PBEsol predicts that amorphous VN (begun with parallel moments) (remark: a learned potential made the glass) has a net magnetic moment of 0 μB/atom.